First-principles data

Bi<sub>2</sub>Sn<sub>6</sub>Ba [C2/m] by r2SCAN+rVV10 → nearest-neighbour spacing d(Sn–Sn) 2.96 Å, closest Sn–Bi contact distance 3.01 Å, closest Ba–Sn contact distance 3.54 Å
Sr3AgBiO6 [R-3c] by r²SCAN → atomic volume 15.5 Å3/atom